Computed values

When the gas-phase reaction MgEt2 + NH3 → MgEt(NH2) + C2H6 is calculated with transition-state theory on ωB97M-V//PBE0-D3(BJ) (remark: not checked against measurements; the barrier from the reactants' complex may be much higher), the log10 of the pseudo-first-order rate constant in s⁻¹ at 100 Pa of co-reactant and 200 °C is 1.5, the log10 of the pseudo-first-order rate constant in s⁻¹ at 100 Pa of co-reactant and 300 °C is 1.7 and the log10 of the pseudo-first-order rate constant in s⁻¹ at 100 Pa of co-reactant and 400 °C is 1.9.
When a wurtzite-phase AlN (0001) layer between two grounded Ni-terminated NiAl (001) contacts (thickness = 8 cation planes, misfit strain applied to the CsCl-type NiAl electrodes, abrupt interfaces and a single domain assumed) is calculated with LDA on r²SCAN+rVV10 geometries (remark: not checked against measurements; the electrode is strained by up to 6.0%), the out-of-plane electric field in the film (negative when opposite to the polarization) is -3.4 MV/cm.
When the reaction BH2* → BH* + H* (decomposition of an adsorbed fragment; the group's H moves to a surface Ge atom that is three or more bonds from its site, and its B atom bonds to a surface Ge atom that is bonded to its site) at the two atoms of one dimer (Ge-BH2 and Ge-H) on otherwise clean Si(001)-2×1, with its top layer of Ge (2.36 nm² cell) is calculated with transition-state theory on RPBE//r²SCAN+rVV10 (remark: r2SCAN+rVV10 missed its lab check on barriers; the surface rearranged as it relaxed), the log10 k (k in s⁻¹) at 400 °C is 0.7, the log10 k (k in s⁻¹) at 600 °C is 3.6, the log10 k (k in s⁻¹) at 800 °C is 5.3 and the log10 k (k in s⁻¹) at 1000 °C is 6.6.
When substitutional Ca on the Ga site (Ca_Ga) in beta-gallium(III) oxide (C2/m, no. 12) (octahedral Ga site, -1 charge state, free-carrier scattering neglected, defect concentration 1×10²⁰ cm⁻³) is calculated with HSE06 (partly with r²SCAN force constants) + T-matrix and Boltzmann transport (remark: the same calculation in r2SCAN missed its lab check on dopants that give free carriers; the defect's scattering is probably a little low; the longest shear waves are probably too slow), the average inverse relaxation time for phonon-defect scattering at 1 THz (force-constant change ΔK only) is 0.22 ns⁻¹.
We ran PBE0-D3(BJ) on the gas-phase reaction TaCl4(NHEt) → TaCl4(NH2) + C2H4 (remark: not checked against measurements) and found that its enthalpy of activation at 298 K (one step) is 278.4 kJ mol⁻¹ and its ΔS‡ (298 K, 1 bar), one step is 9 J/(mol K).
We ran transition-state theory on PBEsol with r²SCAN+rVV10's prefactor on a single Mn adatom at a B step (with a triangular microfacet) of Cu(111) (remark: the same calculation in r2SCAN+rVV10 missed its lab check on barriers; the prefactor is assumed, and may be tenfold off; only a scale, as the barrier is under 3 kT) and found that its step-edge exchange rate per path for adatom descent at 400 °C is 1e+11 s⁻¹.
When the reaction Ta(CH3)3Cl2* + H* → Ta(CH3)2Cl2* + CH4* on Al-terminated Al3Ta(110) is calculated with optB88-vdW//rev-vdW-DF2 (remark: this method puts whole depositions too far uphill; an adsorbed state has a lower form, perhaps behind a barrier), the reaction energy relative to isolated adsorbed species, without coadsorbate interactions is -2.24 eV.
We ran CCSD(T)//PBE0-D3(BJ) on the gas-phase reaction RhBr3 + H2 → RhHBr2 + HBr (remark: not checked against measurements; a ground state's spin is unsure) and found that its reaction enthalpy at 298 K is 10.3 kJ mol⁻¹.
When the gas-phase reaction NHI2 → NI2 + H is calculated with a collision-limit estimate on r²SCAN-D4//PBE0-D3(BJ) (remark: not checked against measurements), the upper limit of log10 k∞ (k∞ in s⁻¹) at 200 °C is -19.9, the upper limit of log10 k∞ (k∞ in s⁻¹) at 300 °C is -13.5 and the upper limit of log10 k∞ (k∞ in s⁻¹) at 400 °C is -9.1.
We ran optB88-vdW//rev-vdW-DF2 on acetylacetone (Hacac) adsorbed on the Ru(10-11) surface (Hacac: acetylacetone (enol)) (remark: the same calculation in rev-vdW-DF2 missed its lab check) and found that its adsorption energy (negative values indicate binding) is -2.08 eV and its ΔEf (vs. CH4(g), H2O(g), H2(g)) is 3.14 eV.
When ZrO2:Mg (Pca2₁, 3.12% cation-site substitution, 1.56% of O sites vacant for charge balance) (Zr31MgO63 SQS (one configuration), (001) film, in-plane strain 0% biaxial, single domain, long axis labelled 1, polarization axis labelled 3 with its sense taken from the fluorite parent) is calculated with r²SCAN (remark: not checked against measurements), the clamped-film piezoelectric coefficient d33,f along the film normal is -3.50 pm/V.
We ran PBEsol ΔSCF on r²SCAN+rVV10 geometries on a C atom (bonded to 3 H and Si; one of 3 alike) of intact adsorbed SiMe3Cl on Mo(110) with one threefold-site O atom per two top-layer Mo atoms (2×1 periodicity) (at a coverage of 0.89/nm²) (remark: its lab check passed, but had no case like this; at best metastable, as a reacted form is lower; the hole is probably overscreened in this small cell) and found that its C 1s core-level binding energy relative to EF (calibrated against one experimental peak) is 284.37 eV.
We ran ωB97M-V/SMD//B3LYP-D4 with 12 explicit outer waters and a learned potential's vibrations on the aqueous conversion of [In(C4H4O6)(OH)(H2O)2] (octahedral, singlet, ligand bound by 1 alcohol OH and 2 carboxyl O, protonated at alcohol O and coordinated alcohol O) to [In(C4H4O6)(OH)(H2O)4] (octahedral, singlet, ligand bound by 1 carboxyl O, protonated at alcohol O ×2) (balanced by liquid water; ligand, in any protonation state: L-tartrate) (remark: not checked against measurements; unsure by about 10 kJ/mol) and found that its change in standard Gibbs free energy at 25 °C is 1.0 kJ mol⁻¹.
We ran rev-vdW-DF2 on Sb adatom defect on a suspended 1T-ZrSe2 monolayer (remark: a carrier spreads over the cell; its spin or shape changed in this method; not checked against measurements) and found that its binding energy of the free neutral atom to the sheet (positive if bound) is 1.40 eV.
We ran rev-vdW-DF2//r²SCAN+rVV10 on SiMe3Cl adsorbed on Si(111), with one CH3 on each top Si atom (molecular adsorption, coverage 0.87 nm⁻²) (remark: not checked against measurements) and found that its E_ads (negative for stable adsorption) is -0.29 eV.
We ran r²SCAN-D4//ωB97X-D3(BJ) on the gas-phase dissociative electron attachment e⁻ + CF2=CFCH=CH2 → CH2CHCFCF⁻ + F (parent molecule: 1,1,2-trifluoro-1,3-butadiene) (remark: not checked against measurements) and found that its minimum energy thermochemically required for the reaction at 0 K is 3.24 eV.